- In2Ga5P4As3 in Cm, #8, Sn_Ga defect (site 2 of 5), substitution level 1/10: hybrid DFT (HSE06) (remark: doubtful: it includes the strain energy of another functional's geometry) substitution energy 1.9 eV
- TiTaRuCo in Pmmm, #47, Mn_Co defect, substitution level 1/8: DFT (r2SCAN) substitution energy 0.2 eV
- Pb7Se2Te5 in P-1, Sn substituting for Pb (site 1 of 4), 1 in 14: r2SCAN+SOC (remark: doubtful: it includes the strain energy of another functional's geometry) substitution energy 0.3 eV
- Y3ScIn4N8 in Cm, #8, Ti_In defect (site 3 of 4), substitution level 1/8: MACE-MPA-0 (machine-learned potential) substitution energy -3.3 eV
- MgTa2Pd9 in P4/mmm, Sc substituting for Ta, 1 in 8: DFT (r2SCAN) (remark: doubtful) substitution energy -2.4 eV
- 2H-WS2 in P63/mmc, #194, C_S defect, substitution level 1/16: r2SCAN+D3(BJ) substitution energy 3.9 eV
- Na3NbS2Se2 in Fmm2, #42, Bi_Se defect, substitution level 1/8: DFT-PBEsol substitution energy 3.0 eV
- BaSrRhO3 in C2/m, #12, N_O defect (site 2 of 3), substitution level 1/18: vdW-DF2 (remark: doubtful: it includes the strain energy of another functional's geometry) substitution energy 4.6 eV
- CsSnSb in P3m1, #156, Bi_Sb defect, substitution level 1/9: DFT (LDA) (remark: doubtful: it includes the strain energy of another functional's geometry) substitution energy 0.1 eV
- NbPdCu4 in F-43m, #216, Mo_Nb defect, substitution level 1/4: hybrid DFT (HSE06) (remark: doubtful: it includes the strain energy of another functional's geometry) substitution energy 1.8 eV
- In2CuMnS4 in I-42m, #121, Zn_In defect, substitution level 1/8: DFT-PBEsol substitution energy -1.1 eV
- Ba2Au4Ga3Sb in C222, #21, Ca_Ba defect, substitution level 1/6: vdW-DF-cx (remark: doubtful: it includes the strain energy of another functional's geometry) substitution energy 0.6 eV
- ordered Sn0.25Ge0.375Si0.375 in Amm2, #38, Pb_Sn defect, substitution level 1/8: DFT (r2SCAN) substitution energy 0.6 eV
- TiIr2Ga in P4/mmm, #123, Hf_Ti defect, substitution level 1/8: DFT (r2SCAN) substitution energy -0.1 eV
- In2Ga5Sb7 in P1, #1, Te_Sb defect (site 5 of 7), substitution level 1/14: r2SCAN+SOC (remark: doubtful) substitution energy 0.3 eV
- RbH3O2 in Cc, #9, P_O defect (3-fold site), substitution level 1/12: DFT (r2SCAN) substitution energy 5.1 eV
- Hf2VN3 in P-3m1, Ti substituting for V, 1 in 4: hybrid DFT (HSE06) (remark: doubtful) substitution energy -2.0 eV
- Fe7Co2PtNi4 in P2/m, #10, Cu_Co defect, substitution level 1/4: DFT-PBEsol substitution energy 0.0 eV
- CaZn2GaAl in I-4m2, #119, In_Zn defect, substitution level 1/10: MACE-MPA-0 (machine-learned potential) substitution energy 0.3 eV
- Mg2CdZn2Te5 in I-4m2, Cu substituting for Mg, 1 in 10: PET-MAD-S 1.6 (machine-learned potential) substitution energy 2.1 eV
- orthorhombic SiS2 in Ibam, #72, I_S defect, substitution level 1/24: rVV10 substitution energy 1.9 eV
- Ba4SrInAl5 in P-6m2, #187, K_Ba defect (14-fold site), substitution level 1/12: DFT (r2SCAN) (remark: doubtful) substitution energy 1.0 eV
- CaCuBN in P4/nmm, #129, Na_Ca defect, substitution level 1/8: rev-vdW-DF2 (remark: doubtful: it includes the strain energy of another functional's geometry) substitution energy 2.1 eV
- Y2Ni3ZnGe4 in P-4m2, In substituting for Zn, 1 in 4: hybrid DFT (HSE06) substitution energy 0.6 eV